[transition-state theory on r2SCAN+rVV10] amorphous SiO2 with 4.1 OH per nm², reaction O-[C5H13O2Si]* + Hf(OtBu)4 → O-Hf(OtBu)3* + [C5H13O2Si]OtBu (Hf(OtBu)4 = tetrakis(tert-butoxo)hafnium) at a full inhibitor layer of trimethoxy(propyl)silane (bound by Si(nPr)(OMe)3 + H* → SiC5H13O2* + CH4O; 2.8 per nm²), less one molecule per cell,, 1.45 nm² cell, gas at 10 Pa (remark: not checked against measurements; an unconfirmed saddle; crowded by its periodic images; one patch of a glass that a learned potential made; the separated products may be too high; the slab has a lower form; with estimated vibrations): common logarithm of the net per-site reaction rate in s⁻¹ at 150 °C, competition from other reactions ignored = -25.6, common logarithm of the net per-site reaction rate in s⁻¹ at 250 °C, competition from other reactions ignored = -22.5, common logarithm of the net per-site reaction rate in s⁻¹ at 350 °C, competition from other reactions ignored = -20.3
[transition-state theory on r2SCAN+rVV10] a-Si3N4 with 4.3 NH2/nm² and 4.3 NH/nm², reaction RuO4 → RuO4* (in which the surface's Si-N bond parts) at a full inhibitor layer of CF3COOH (bound by CF3COOH + NH2* → C2O2F3* + NH3; 3.4 per nm²), less one molecule per cell,, at a gas pressure of 10 Pa, in a 1.16 nm² simulation cell (remark: not checked against measurements; a lower path may exist; a structure isn't fully relaxed; from a constrained structure, not a true saddle; its edge-sharing tetrahedra may be unusually reactive; one patch of a glass that a learned potential made; the final products' energy is unknown; the slab has a lower form; with estimated vibrations): common logarithm of the net per-site reaction rate in s⁻¹ at 150 °C, competition from other reactions ignored = -48.4, common logarithm of the net per-site reaction rate in s⁻¹ at 250 °C, competition from other reactions ignored = -39.0, common logarithm of the net per-site reaction rate in s⁻¹ at 350 °C, competition from other reactions ignored = -32.5
[transition-state theory on rev-vdW-DF2//r2SCAN+rVV10] a-Al2O3 (7.2 OH/nm²), reaction C2F3O2* + H* → CF3COOH at a full inhibitor layer of CF3COOH (bound by CF3COOH + OH* → C2O2F3* + H2O; 3.6 per nm²), 1.11 nm² supercell (remark: r2SCAN+rVV10 missed its lab check on layers' densities and losses; one patch of a glass that a learned potential made; the loss may only thin the layer; the slab has a lower form): common logarithm of the net per-site reaction rate in s⁻¹ at 150 °C, competition from other reactions ignored = 1.8, common logarithm of the net per-site reaction rate in s⁻¹ at 250 °C, competition from other reactions ignored = 4.9, common logarithm of the net per-site reaction rate in s⁻¹ at 350 °C, competition from other reactions ignored = 6.9, common logarithm of the net per-site reaction rate in s⁻¹ at 450 °C, competition from other reactions ignored = 8.1
[transition-state theory on rev-vdW-DF2//r2SCAN+rVV10] pristine W(110), reaction HfCl4 → HfCl3* + Cl* at a full inhibitor layer of diethyl disulfide (bound by Et2S2 → 2 C2H5S*; 2.7 per nm²), at a gas pressure of 10 Pa, in a 1.48 nm² simulation cell (remark: not checked against measurements; from a constrained structure, not a true saddle; the inhibitors move aside, over an unknown barrier; the product can fall back, so it assumes a further step that takes 1 s; the top may be a constrained point on the way into the layer; with estimated vibrations): common logarithm of the net per-site reaction rate in s⁻¹ at 150 °C, competition from other reactions ignored = -10.3, common logarithm of the net per-site reaction rate in s⁻¹ at 250 °C, competition from other reactions ignored = -11.0, common logarithm of the net per-site reaction rate in s⁻¹ at 350 °C, competition from other reactions ignored = -11.5
[transition-state theory on r2SCAN+rVV10] pristine Ru(0001), reaction Ru(EtCp)2 → C14H17Ru* + H* (by C-H scission; Ru(EtCp)2 = bis(ethylcyclopentadienyl)ruthenium) at a full inhibitor layer of ethanethiol (bound by EtSH → C2H5S* + ½ H2; 6.3 per nm²), at a gas pressure of 10 Pa, in a 1.57 nm² simulation cell (remark: not checked against measurements; a higher saddle may lie on the way; an unconfirmed saddle; assumes that the H is carried off; with estimated vibrations): common logarithm of the net per-site reaction rate in s⁻¹ at 150 °C, competition from other reactions ignored = -24.8, common logarithm of the net per-site reaction rate in s⁻¹ at 250 °C, competition from other reactions ignored = -20.4, common logarithm of the net per-site reaction rate in s⁻¹ at 350 °C, competition from other reactions ignored = -17.3
[transition-state theory on HSE06-D3(BJ)//r2SCAN+rVV10] pristine amorphous HfO2, reaction Hf(NEtMe)4 → Hf(NEtMe)3* + NEtMe* (Hf(NEtMe)4 = tetrakis(ethylmethylamido)hafnium), at a gas pressure of 10 Pa, in a 1.19 nm² simulation cell (remark: r2SCAN+rVV10 missed its lab check on sticking probabilities; crowded by its periodic images; one patch of a glass that a learned potential made; the adsorbed molecule has a nearly broken bond): common logarithm of the net per-site reaction rate in s⁻¹ at 150 °C, competition from other reactions ignored = 4.1, common logarithm of the net per-site reaction rate in s⁻¹ at 250 °C, competition from other reactions ignored = 4.1, common logarithm of the net per-site reaction rate in s⁻¹ at 350 °C, competition from other reactions ignored = 4.0, common logarithm of the net per-site reaction rate in s⁻¹ at 450 °C, competition from other reactions ignored = 4.0
[transition-state theory on r2SCAN+rVV10] bare Mo(110), reaction [C5H4N]* + Ru(tmm)(CO)3 → [C5H4N]Ru(tmm)(CO)2* + CO (Ru(tmm)(CO)3 = tricarbonyl(trimethylenemethane)ruthenium) at a full inhibitor layer of pyridine (bound by pyridine → C5H4N* + ½ H2; 4.6 per nm²), 1.54 nm² cell, gas at 10 Pa (remark: not checked against measurements; from a constrained structure, not a true saddle; the final products' energy is unknown; with estimated vibrations): common logarithm of the net per-site reaction rate in s⁻¹ at 150 °C, competition from other reactions ignored = -50.1, common logarithm of the net per-site reaction rate in s⁻¹ at 250 °C, competition from other reactions ignored = -41.1, common logarithm of the net per-site reaction rate in s⁻¹ at 350 °C, competition from other reactions ignored = -34.9
[transition-state theory on HSE06-D3(BJ)//r2SCAN+rVV10] Cu2O(100) with 5.6 bridging OH per nm² (a model of copper's native oxide), reaction O-H* + RuCp2 → O-Ru(C5H5)* + CpH (RuCp2 = bis(cyclopentadienyl)ruthenium), 1.43 nm² cell, gas at 10 Pa (remark: r2SCAN+rVV10 missed its lab check on sticking probabilities; with estimated vibrations): common logarithm of the net per-site reaction rate in s⁻¹ at 150 °C, competition from other reactions ignored = -16.5, common logarithm of the net per-site reaction rate in s⁻¹ at 250 °C, competition from other reactions ignored = -13.2, common logarithm of the net per-site reaction rate in s⁻¹ at 350 °C, competition from other reactions ignored = -11.0, common logarithm of the net per-site reaction rate in s⁻¹ at 450 °C, competition from other reactions ignored = -9.4
[transition-state theory on r2SCAN+rVV10] amorphous TiO2 with 4.1 OH per nm², carrying the product of O-H* + MoF6 → O-MoF5* + HF (with that O pulled off the surface in the product's settled form), reaction MoOF5* + H2 → MoHOF4* + HF, at a gas pressure of 10 Pa, in a 1.46 nm² simulation cell (remark: not checked against measurements; one patch of a glass that a learned potential made; the adsorbed and transition states count from slightly different forms of the surface; the precursor's own reaction is doubtful; the reference surface relaxed to a lower form; the surface rearranged as it relaxed): common logarithm of the net per-site reaction rate in s⁻¹ at 150 °C, competition from other reactions ignored = -16.1, common logarithm of the net per-site reaction rate in s⁻¹ at 250 °C, competition from other reactions ignored = -12.5, common logarithm of the net per-site reaction rate in s⁻¹ at 350 °C, competition from other reactions ignored = -10.0, common logarithm of the net per-site reaction rate in s⁻¹ at 450 °C, competition from other reactions ignored = -8.3